Calculated properties

| crystal | space group | method | mean ε2 over 800–2500 nm (interband only, no Drude term) |
|---|---|---|---|
| CaRu₂SiC | Cmcm | r2SCAN meta-GGA | 34 |
| Ba₂AuSb₃ | Fmmm | r²SCAN+rVV10 | 13 |
| Ti₃InC | Cmcm | r2SCAN meta-GGA | 22 |
| Y₃Au₄Ge₄ | Immm | r2SCAN meta-GGA | 24 |